DFT results

Compound  System  Functional  Remark  Desorption energy of the etch product [eV]
fluorinated α-Al2O3 (0001) surface with an F coverage of 10.2 nm⁻²  reaction Al(HCOO)3* → Al vacancy + Al(HCOO)3(g) at a top Al atom (originally bonded to 3 F and 3 O), in a rebuilt form of the surface, 1.37 nm² cell  r2SCAN+rVV10  not checked against measurements; the starting site has a lower form; the surface has many rebuilt forms, and lower ones may exist  5.63
α-AlF3(01-12) at its sixfold-coordinated site  reaction Al(dmae)2* + F* → Al vacancy + AlF(dmae)2(g) (dmae = 2-dimethylaminoethoxide) at a top Al atom (originally bonded to 6 F), 1.92 nm² cell  r2SCAN+rVV10  not checked against measurements; crowded by its periodic images  5.93